First-principles data

| Formula | Symmetry | Method | Remark | Result |
|---|---|---|---|---|
| B7 Si5 U3 | Pm, monoclinic | r2SCAN | the magnetic order is undecided | max. atomic moment 2.25 μB; magnetization 0.00 T; absolute spin polarisation at the Fermi level 0.0 %; magnetic energy difference ΔE = E_other − EFM (lowest-energy other order) -46 meV per magnetic atom |
| CuCoTiO4 (copper cobalt titanium oxide) | Imma, orthorhombic | r2SCAN | - | max. atomic moment 2.43 μB; magnetization 0.00 T |
| Li3SrOsN3 (lithium strontium osmium nitride) | R-3, rhombohedral | r2SCAN | - | max. atomic moment 0.37 μB; magnetization 0.00 T; magnetic energy difference ΔE = E_other − EFM (lowest-energy other order) -18 meV per magnetic atom |
| Li4MnFe3O8 (lithium manganese iron oxide) | C2/m, monoclinic | r2SCAN+U | - | max. atomic moment 3.98 μB; magnetization 0.00 T; magnetic energy difference ΔE = E_other − EFM (lowest-energy other order) -21 meV per magnetic atom |
| F4 Li1 N2 V1 | I-4, tetragonal | r2SCAN | - | max. atomic moment 1.27 μB; magnetization 0.00 T; magnetic energy difference ΔE = E_other − EFM (lowest-energy other order) -34 meV per magnetic atom |
| Tl3W2Br9 (thallium tungsten bromide) | P-3m1, trigonal | r2SCAN+rVV10 | - | max. atomic moment 1.80 μB; magnetization 0.00 T; magnetic energy difference ΔE = E_other − EFM (lowest-energy other order) -87.4 meV per magnetic atom |
| Bi2MnO6 (bismuth manganese oxide) | P42/mnm, tetragonal | r2SCAN+U | - | max. atomic moment 3.66 μB; magnetization 0.00 T; absolute spin polarisation at the Fermi level 0.0 %; magnetic energy difference ΔE = E_other − EFM (lowest-energy other order) -73.3 meV per magnetic atom |
| LiRuO3 (lithium ruthenium oxide) | P6322, hexagonal | r2SCAN | - | max. atomic moment 1.20 μB; magnetization 0.00 T; absolute spin polarisation at the Fermi level 0.0 %; magnetic energy difference ΔE = E_other − EFM (lowest-energy other order) -181 meV per magnetic atom |
| Li2MnOsO6 (lithium manganese osmium oxide) | R3, rhombohedral | r2SCAN | the magnetic order is undecided | max. atomic moment 2.48 μB; magnetization 0.00 T; absolute spin polarisation at the Fermi level 0.0 %; magnetic energy difference ΔE = E_other − EFM (lowest-energy other order) -3.2 meV per magnetic atom |
| RaMn2ThO6 (radium manganese thorium oxide) | P4/mmm, tetragonal | r2SCAN+U | - | max. atomic moment 3.46 μB; magnetization 0.74 T; absolute spin polarisation at the Fermi level 100 %; magnetic energy difference ΔE = E_other − EFM (lowest-energy other order) 24 meV per magnetic atom |
| GdRh2Si (gadolinium rhodium silicide) | Pnma, orthorhombic | r2SCAN | the magnetic order is undecided | max. atomic moment 7.02 μB; magnetization 1.23 T; absolute spin polarisation at the Fermi level 4 %; magnetic energy difference ΔE = E_other − EFM (lowest-energy other order) 1 meV per magnetic atom |
| Fe-Co-Al compound Fe3Co4Al | Im-3m, cubic | PBE | - | max. atomic moment 2.81 μB; magnetization 1.79 T; absolute spin polarisation at the Fermi level 25 %; magnetic energy difference ΔE = E_other − EFM (lowest-energy other order) 137 meV per magnetic atom |